Simulation summary

Crystal	Symmetry	Case	Theory	E_vac − E_F [eV]
AgCuSb	P4/nmm	(100) surface, 12.5 Å film	vdW-DF3-opt2	4.84